DFT results

Pd₃Pt₃Fe₂ in P4mm, tetragonal by PET-OMat-S (machine-learned potential) -> mean atomic volume 15 Å^3/atom
rocksalt AgI, under biaxial strain of +1.6% in the (001) plane by PBE+D3 -> elastic strain energy 3.188 meV/atom, mean in-plane normal stress in the tension-positive convention 1.054 GPa
ordered Ge₀.₁₈₇₅Si₀.₈₁₂₅ in Cm, monoclinic, +1.6% equibiaxial strain in (001), other strain components zero by GGA-PBEsol -> directionally averaged hole effective mass (harmonic mean) 0.181 mₑ
GeSb₂Se₂Te₂ in I4̄m2, tetragonal by DFT-LDA -> formation enthalpy -0.1 eV per atom
AlB₃N₃As in P3m1, trigonal, at 4 GPa by GFN1-xTB (tight binding) -> average DOS within approximately ±0.2 eV of the Fermi level 0.272 states/eV per atom
Ni₄N in P4̄3m, cubic, under biaxial strain of -1% in the (001) plane by PET-MAD-S 1.6 (machine-learned potential) -> elastic strain energy 0.474 meV/atom, mean in-plane normal stress in the tension-positive convention -0.716 GPa
ordered AlTe₀.₃₇₅Se₀.₃₇₅S₀.₂₅ in Pm, monoclinic by rSCAN (remark: doubtful: it includes the strain energy of another functional's geometry) -> formation enthalpy -0.7 eV per atom
ZnHgCdTe₃ in Cm, monoclinic by MACE-MPA-0+D3(BJ) (machine-learned potential) (remark: without LO-TO splitting) -> top zone-centre optical mode 175 cm-1
BiCuPCl in P3m1, trigonal by MACE-MPA-0+D3(BJ) (machine-learned potential) (remark: doubtful: it relaxed to a cell whose proportions differ from the given one's by over 8%) -> mean atomic volume 20 Å^3/atom
ordered PtSe₀.₂₅S₁.₇₅, 2D form, strained +1% along both in-plane axes by MACE-MPA-0 (machine-learned potential) -> elastic strain energy 2.298 meV/atom, avg. in-plane σ2D (tension > 0) 0.996 N/m
ordered MgIn₀.₅Ga₁.₅O₄ in R3̄m, rhombohedral, under biaxial strain of +1.6% in the (0001) plane by r²SCAN -> electron effective mass m* 0.29 mₑ
SnTiS₂Se₂ in C2/m, monoclinic, uniaxial strain ε = +2% along [010] by vdW-DF -> average DOS within approximately ±0.2 eV of the Fermi level 0.308 states/eV per atom, elastic strain energy 2.281 meV/atom, tension-positive uniaxial stress 1.451 GPa